Computed values

half-Heusler LiInGe
functional: r2SCAN meta-GGA
interband ε2 (0.5 eV): 3.5
interband ε2 (0.75 eV): 5.2
interband ε2 (1 eV): 8.5
interband ε2 (1.25 eV): 12
interband ε2 (1.5 eV): 17
interband ε2 (2 eV): 18

tetragonal Ta₄Zn₅ (I4/mmm, tetragonal)
functional: r2SCAN meta-GGA
interband ε2 (3 eV): 16
interband ε2 (5 eV): 12